DFT results

orthorhombic Cu3TaAs2I2 (Cmm2) was studied in PBE (remark: doubtful), where its m_e* equals 1.32 m₀.
Within PBE, Cu2InAlO4 (Imm2) is found to have a m_e* of 0.52 m₀.
Within LDA, monoclinic ordered WS1.25Te0.75 (Pm) (under 4 GPa pressure) is found to have a m_e* of 0.43 m₀.
rhombohedral Ga2Al3P2As3 (R3m) (under uniaxial strain of +2% in the [1-100] direction) was studied in LDA, where its m_e* equals 0.12 m₀.
Within WC, a freestanding sheet of ScSbSe3 is found to have a m_e* of 0.19 m₀.
Within PBE+D3, tetragonal RbNaPb2Cl6 (P4/mmm) (under 3 GPa pressure) is found to have a m_e* of 0.26 m₀.
Ga2AlN3 (P3m1) (-1.5% uniaxial strain along [11-20]) was studied in PBE, where its m_e* equals 0.22 m₀.
Within PBEsol, Ga3AlO6 (Cm) (-1% uniaxial strain along [010]) is found to have a m_e* of 0.28 m₀.
Within rVV10, a sheet of GeSb2Se2Te2 (-2% uniaxial strain in its plane, at right angles to a shortest lattice vector) (remark: doubtful) is found to have a m_e* of 0.13 m₀.
Within PBEsol, monoclinic InAlBN3 (Cm) is found to have a m_e* of 0.31 m₀.
Within r2SCAN, rhombohedral Al4NPAs2 (R3m) (remark: doubtful: the gap is so narrow that the bands may be inverted) is found to have a m_e* of 0.14 m₀.
defect chalcopyrite mercury gallium selenide (I-4) (under uniaxial strain of +0.75% in the [001] direction) was studied in PBEsol, where its m_e* equals 0.10 m₀.
monoclinic ordered In0.75Ga0.25S (Cm) (lattice parameters set to In3GaSe4 values) was studied in PBE+D3(BJ), where its m_e* equals 0.14 m₀.
trigonal ordered MoS1.5Te0.5 (P3m1) (-4.5% isotropic strain within the (0001) plane) was studied in LDA+SOC, where its m_e* equals 0.49 m₀.
monoclinic BaCaTi2O6 (Pm) (under 4 GPa pressure) was studied in PBEsol, where its m_e* equals 0.60 m₀.
Within PBE+D3(BJ), tetragonal SnZnO2 (P4mm) (remark: doubtful) is found to have a m_e* of 0.32 m₀.